HISS + one-dimensional multiphonon theory with HSE06 coupling run on α-Al2O3 in R-3c, F on O's site next to interstitial H, net spin 1 μB at charge +3 and 0 μB at charge +2, in a metastable form at charge +3 (remark: the pair isn't bound at some charges; the repulsion is overstated; such values missed their lab check badly, and real capture can be far faster) finished: σ_p(T = 300 K) for direct multiphonon capture of a hole at a defect of charge +2 = 6e-22 cm²
HSE06 + one-dimensional multiphonon theory run on baddeleyite-type HfO2, complex formed by interstitial H and an Y dopant on a Hf site, spin-polarized, total moment 0 μB at charge state 0 and 1 μB at charge state -1 (remark: one charge is never the lowest (negative U); from an extrapolated curve; such values missed their lab check badly, and real capture can be far faster) finished: direct non-radiative multiphonon capture cross-section for electrons at 300 K, defect initially in charge state 0 = 5.3e-16 cm², direct non-radiative multiphonon capture cross-section for electrons at 150 K, defect initially in charge state 0 = 6.1e-17 cm², direct non-radiative multiphonon capture cross-section for electrons at 450 K, defect initially in charge state 0 = 1.5e-15 cm², direct multiphonon rate coefficient for electron capture at T = 300 K into the defect with initial charge q = 0 = 4.9e-09 cm³/s, activation energy of the electron capture cross-section near 300 K, charge state 0 = 0.08 eV
DD-r2SCAN + one-dimensional multiphonon theory with HSE06 coupling run on diamond cubic Si in Fd-3m, As on Si's site next to Pt on Si's site, net spin 0 μB at charge +1 and 1 μB at charge 0 (remark: the carrier changes its orbital on the way; from an extrapolated curve; other routes probably dominate; such values missed their lab check badly, and real capture can be far faster) finished: σ_p(T = 300 K) for direct multiphonon capture of a hole at a defect of charge 0 = 7.3e-20 cm²
HISS + one-dimensional multiphonon theory with HSE06 coupling run on wurtzite GaN, complex formed by interstitial F and a vacancy on the Ga sublattice, spin-polarized, total moment 1 μB at charge state -1 and 0 μB at charge state -2 (remark: from an extrapolated curve; other routes probably dominate; such values missed their lab check badly, and real capture can be far faster) finished: σ_p(T = 300 K) for direct multiphonon capture of a hole at a defect of charge -2 = 3.6e-22 cm²
r2SCAN + one-dimensional multiphonon theory with HSE06 coupling run on β-Si3N4 in P6_3/m, no. 176, complex formed by interstitial H and a Ge dopant on a Si site, total magnetic moment 1 μB for q = -2 and 0 μB for q = -3, metastable configuration at q = -2 (remark: it has rearranged away from the named sites; one charge is never the lowest (negative U); the pair isn't bound at some charges; from an extrapolated curve; other routes probably dominate; such values missed their lab check badly, and real capture can be far faster) finished: σ_p(T = 300 K) for direct multiphonon capture of a hole at a defect of charge -3 = 1e-24 cm²
HSE06 + one-dimensional multiphonon theory run on zinc-blende GaAs in F-43m, no. 216, complex formed by a vacancy on the As sublattice and a Be dopant on a Ga site, total magnetic moment 0 μB for q = 0 and 1 μB for q = -1, metastable configuration at q = 0 (remark: one charge is never the lowest (negative U); one vibration describes it poorly; such values missed their lab check badly, and real capture can be far faster) finished: direct non-radiative multiphonon capture cross-section for electrons at 300 K, defect initially in charge state 0 = 7.7e-16 cm², direct non-radiative multiphonon capture cross-section for electrons at 150 K, defect initially in charge state 0 = 4.5e-16 cm², direct non-radiative multiphonon capture cross-section for electrons at 450 K, defect initially in charge state 0 = 7.8e-16 cm², direct multiphonon rate coefficient for electron capture at T = 300 K into the defect with initial charge q = 0 = 3.6e-08 cm³/s, activation energy of the electron capture cross-section near 300 K, charge state 0 = 0.01 eV
DD-r2SCAN + one-dimensional multiphonon theory with HSE06 coupling run on 4H-SiC, Al dopant on a C site, at the k site of C, total magnetic moment 2 μ_B for q = +3 and 1 μ_B for q = +2 (remark: the spin is unsure; the same atoms are lower as another defect; the repulsion is overstated; such values missed their lab check badly, and real capture can be far faster) finished: σ_p(T = 300 K) for direct multiphonon capture of a hole at a defect of charge +2 = 5.5e-20 cm²
r2SCAN + one-dimensional multiphonon theory with HSE06 coupling run on beta-Ga2O3 in C2/m, C on O's site next to a vacancy of O, on the O site with 3 Ga neighbours at a mean 1.91 Å and the O site with 4 Ga neighbours at a mean 2.01 Å, net spin 1 μB at charge -1 and 0 μB at charge -2, in a metastable form at charge -2 (remark: one charge is never the lowest (negative U); such values missed their lab check badly, and real capture can be far faster) finished: direct non-radiative multiphonon capture cross-section for electrons at 300 K, defect initially in charge state -1 = 6.5e-19 cm²
HISS + one-dimensional multiphonon theory with HSE06 coupling run on tetragonal SrTiO3 in I4/mcm, no. 140, Ir dopant on a Ti site, spin-polarized, total moment 2 μB at charge state +1 and 1 μB at charge state 0 (remark: depends on the cell's size; may include a distortion of the host itself; from an extrapolated curve; depends on where the coupling is taken; such values missed their lab check badly, and real capture can be far faster) finished: σ_p(T = 300 K) for direct multiphonon capture of a hole at a defect of charge 0 = 1.5e-18 cm²
HSE06 + one-dimensional multiphonon theory run on HfZrO4 in Pc, no. 7, La dopant on a Hf site, spin-polarized, total moment 1 μB at charge state 0 and 0 μB at charge state -1 (remark: the same atoms are lower as another defect; the host also self-traps holes; from an extrapolated curve; near or past the s-wave limit, so it only shows fast capture; such values missed their lab check badly, and real capture can be far faster) finished: σ_p(T = 300 K) for direct multiphonon capture of a hole at a defect of charge -1 = 1.7e-13 cm², σ_p(T = 150 K) for direct multiphonon capture of a hole at a defect of charge -1 = 3.1e-13 cm², σ_p(T = 450 K) for direct multiphonon capture of a hole at a defect of charge -1 = 1.2e-13 cm², C_p (300 K, direct multiphonon capture, defect charge q = -1 before capture) = 1.3e-06 cm³/s, thermal activation energy of σ_p near 300 K, hole capture by the defect in charge state -1 = -0.02 eV
r2SCAN + one-dimensional multiphonon theory with HSE06 coupling run on InGaZnO4 in P2/m, no. 10, complex formed by a vacancy on the Ga sublattice and an Al dopant on a Ga site, cation-ordered structure, total magnetic moment 1 μB for q = 0 and 0 μB for q = -1 (remark: the spin is unsure; one charge is never the lowest (negative U); the carrier changes its orbital on the way; such values missed their lab check badly, and real capture can be far faster) finished: direct non-radiative multiphonon capture cross-section for electrons at 300 K, defect initially in charge state 0 = 5e-16 cm²
DD-r2SCAN + one-dimensional multiphonon theory with HSE06 coupling run on bixbyite In2O3 in Ia-3, Ti on In's site next to a vacancy of In, on the In site with 6 O neighbours at a mean 2.18 Å and the In site with 6 O neighbours at a mean 2.19 Å, net spin 2 μB at charge +2 and 1 μB at charge +1 (remark: the same atoms are lower as another defect; the host also self-traps holes; from an extrapolated curve; the repulsion is overstated; such values missed their lab check badly, and real capture can be far faster) finished: σ_p(T = 300 K) for direct multiphonon capture of a hole at a defect of charge +1 = 2.2e-20 cm²